Simulation summary

1. Rb2Pb2AsP (space group P3m1): r2SCAN+rVV10 mean Bader basin volume (Rb) 29.9 Å³, mean Bader basin volume (Pb) 37.5 Å³, mean Bader basin volume (As) 34.5 Å³, mean Bader basin volume (P) 32.8 Å³
2. La2Pd3Sb (space group P6_3/mmc): DFT (r2SCAN) colour CIELAB (L*) 78, colour CIELAB (a*) 0.00, colour CIELAB (b*) 2, colour CIELAB (C*) 2
3. Ni2VAl (space group P4/mmm): DFT (r2SCAN) net moment 0.56 μB/atom
4. Na2MgZr2Se6 (space group C2/m): r2SCAN+rVV10 energy above hull 3 meV/atom, cohesive energy 4.47 eV/atom, density 4.48 g/cm³
5. NbF5 (niobium(V) fluoride) (space group Pmc2_1): r2SCAN+rVV10 electron density of states mass 12 m_e, effective density of conduction states at 300 K 1.1e+21 per cm³, distance to the next conduction band 0.00 eV, hole mass 25 m_e, hole density of states mass 18 m_e, effective density of valence states at 300 K 1.9e+21 per cm³
6. Cs2PbBrCl3 (space group I4mm): r2SCAN+rVV10 hole mass (in the ab plane) 0.26 m_e
7. C13H13AgN4O3S (space group P-1): r2SCAN+rVV10 electrons per atom (filled shells, Ag 4d) 9.8, band centre from the valence band top (filled shells, Ag 4d) -2.02 eV, electrons per atom (filled shells, C 2p) 2.7, band centre from the valence band top (filled shells, C 2p) -5.57 eV, electrons per atom (filled shells, O 2p) 4.9, band centre from the valence band top (filled shells, O 2p) -3.15 eV
8. NiGa (space group C2/m): DFT (r2SCAN) unscreened plasma energy of free electrons 4.91 eV, least unscreened plasma energy over polarisations 3.39 eV, lowest plasmon 15.80 eV, plasmonic quality −ε1/ε2 at 633 nm 0.33, sunlight absorbed by an opaque piece 41 %, daylight through a 10 nm film 36 %
9. half-Heusler TiNiSn (space group F-43m): DFT (r2SCAN) distance to the next valence band 0.00 eV
10. NbRhGa2 (space group P4/mmm): DFT (r2SCAN) reflectance (450 nm) 45 %, reflectance (550 nm) 54 %, reflectance (633 nm) 53 %, reflectance (650 nm) 53 %
11. Sc2Mn3 (space group Cmce): DFT (r2SCAN) largest spin moment within a sphere 3.25 μB, best other order less best altermagnet -138 meV per magnetic atom
12. ZrTiCo2 (space group Cmcm): DFT (r2SCAN) states at the Fermi level 0.54 per eV per atom
13. C2H6BaN8O4 (space group C2/c): r2SCAN+rVV10 nearest neighbours (O–H) 0.98 Å, nearest neighbours (N–H) 1.06 Å, nearest neighbours (C–O) 1.27 Å, nearest neighbours (N–N) 1.30 Å, nearest neighbours (Ba–O) 2.80 Å
14. Y5ZrBi6 (space group C2/m): r2SCAN+rVV10 states at Fermi level with spin-orbit coupling 0.30 per eV per atom
15. Cr3NiSb4 (space group P-3m1): DFT (r2SCAN) net moment 0.55 μB/atom
16. Ag2Mg2TeO6 (space group C2/m): DFT (r2SCAN) bulk modulus 84 GPa
17. SrPt5Ga2 (space group Immm): DFT (r2SCAN) plasma frequency 4.59 eV, rms Fermi velocity 6.79 ×10⁵ m/s, resistivity times mean free path 17.0 ×10⁻¹⁶ Ω m², lowest plasma frequency 3.58 eV, highest plasma frequency 5.23 eV, resistivity times mean free path along best axis 13.5 ×10⁻¹⁶ Ω m²
18. NiAl (space group C2/m): DFT (r2SCAN) mean Bader charge (Ni) -1.81 e, mean Bader charge (Al) 1.81 e
19. Na2Lu2B2TeO10 (space group P2_1/c): DFT (r2SCAN) elastic constant (C46) 3.9 GPa
20. La5Ru2Ga (space group I4/mcm): DFT (r2SCAN) nearest neighbours (La–Ru) 2.86 Å, nearest neighbours (La–Ga) 3.38 Å
21. MgSb4Se7 (space group C2/m): r2SCAN+rVV10 nearest neighbours (Sb–Se) 2.62 Å, nearest neighbours (Mg–Se) 2.64 Å
22. Y2ZnMnO6 (space group P2_1/c): r2SCAN+U mean electron mass 2.10 m_e
23. Li5CmO5 (space group C2/m): DFT (r2SCAN) formation energy with spin-orbit coupling -2.208 eV/atom, states at Fermi level with spin-orbit coupling 0.28 per eV per atom
24. CaLaZnGe (space group F-43m): DFT (r2SCAN) reflectance (450 nm) 64 %, reflectance (550 nm) 53 %, reflectance (633 nm) 42 %, reflectance (650 nm) 42 %
25. hexagonal Bi2Ge2Te5 (space group P-3m1): r2SCAN+rVV10 elastic constant (C11) 83.9 GPa, elastic constant (C12) 17.5 GPa, elastic constant (C13) 20.9 GPa, elastic constant (C33) 43.8 GPa, elastic constant (C44) 25.3 GPa, elastic constant (C14) -11.9 GPa
26. Bi2CuScSe5 (space group Cmc2_1): r2SCAN+rVV10 electron mass (along a) 0.19 m_e, electron mass (along b) 0.28 m_e, electron mass (along c) 0.41 m_e
27. C14H19N3O3 (space group P2_1): r2SCAN+rVV10 electrons per atom (filled shells, N 2p) 3.9, band centre from the valence band top (filled shells, N 2p) -5.42 eV
28. Tl3Pm2TbTe6 (space group C2/m): r2SCAN+rVV10 shifted to the HSE06 gap (remark: 4f levels left out) computed onset above band gap 1.30 eV, onset of direct absorption at 10 per μm 2.76 eV, direct absorption at 589 nm 0.12 per μm, efficiency of an ideal solar cell 0.5 μm thick by direct absorption 5.9 %
29. TaPtCu4 (space group F-43m): DFT (r2SCAN) states at Fermi level with spin-orbit coupling 0.57 per eV per atom, cohesive energy with spin-orbit coupling 4.90 eV/atom
30. InVF6 (space group R-3): r2SCAN+U hole mass (in the ab plane) 16 m_e, hole mass (along c) 37 m_e
31. La2FeInO6 (space group P21/c): r2SCAN+U net moment 0.00 μB/atom
32. HfFe2Al10 (space group Cmcm), Mössbauer hyperfine parameters of 57Fe: DFT (r2SCAN) isomer shift against α-iron (Fe) 0.23 mm/s, quadrupole splitting (Fe) 0.34 mm/s, field gradient Vzz (Fe) 2.00 ×10²¹ V/m², field gradient's asymmetry (Fe) 0.25